VBi (space group Pmma) by r2SCAN+rVV10 => DOS(E$_F$) 0.45 per eV per atom
ordered In$_{0.75}$Ga$_{0.25}$Te (space group I-42m) by r2SCAN+rVV10 => DOS(E$_F$) 0.032 per eV per atom
PdCu$_2$Au$_6$ (space group C2/m) by r2SCAN => DOS(E$_F$) 0.30 per eV per atom
CePdGa6 (space group P4/mmm) by r2SCAN => DOS(E$_F$) 0.33 per eV per atom
Ta2FeCo (space group Amm2) by r2SCAN => DOS(E$_F$) 0.69 per eV per atom
Pd$_8$Au$_2$S (space group P-1) by r2SCAN => DOS(E$_F$) 0.50 per eV per atom
Au$_2$In$_2$Ga (space group P2$_1$/m) by r2SCAN => DOS(E$_F$) 0.36 per eV per atom
FeCo3 (space group P4/mmm) by r2SCAN => DOS(E$_F$) 0.62 per eV per atom
Chevrel-phase NaMo$_6$Se$_8$ by r2SCAN => DOS(E$_F$) 0.58 per eV per atom
SrAuSi$_3$ (space group I4mm) by r2SCAN => DOS(E$_F$) 0.24 per eV per atom
Mg$_2$CoIrP$_2$ (space group Ibam) by r2SCAN => DOS(E$_F$) 0.34 per eV per atom
Zr$_2$Rh$_5$Sn (space group Pbam) by r2SCAN => DOS(E$_F$) 0.44 per eV per atom